Simulation summary

At the RPBE level, diffusion of Ru along the fcc Rh Σ5 (310)[001] symmetric tilt GB (remark: the same calculation in r2SCAN missed its lab check; may depend on the cell's width; not relaxed in its magnetic state) shows a change in diffusion activation energy from bulk to boundary (direction of lowest activation energy) of -2.40 eV and an activation energy in the easiest direction minus the bulk value, plus the segregation energy of -2.48 eV.